First-principles data

LiLu2CuSe4 [P21/c] | r2SCAN | D_calc: 6.66 g/cm3 | E_hull (compound itself excluded from the hull): 42 meV/atom | cohesive energy: 4.63 eV per atom
PdVTe2 [Pmna] | r²SCAN+rVV10 | maximum local magnetic moment: 2.00 μ_B | μ_0M_s: 0.00 T | magnitude of the spin polarization at the Fermi level: 0.00 % | E(lowest non-FM order) − E(FM): -49 meV per magnetic atom
α-aluminum fluoride, ion: F, by: vacancy, directions: 3 | a search for hops corrected in HSE06 (with a learned potential, which alone relaxed some or all structures) | HSE06 hybrid-functional 3D percolation barrier for fluorine vacancy hopping: 0.62 eV
GeRuIrTe3 [No. 29] | r2SCAN | formation energy: -0.30 eV per atom